Compound  Symmetry  Case  Functional  Average lattice parameter a referred to the host unit cell [Å]
tungsten  Im-3m  periodically ordered alloy containing 1 Al_W per 16 W lattice sites, W15Al (Pm-3m), neutral cell  RPBE  3.189
molybdenum  Im-3m  periodically ordered alloy containing 1 Ru_Mo per 16 Mo lattice sites, Mo15Ru (Pm-3m), neutral cell  r²SCAN  3.143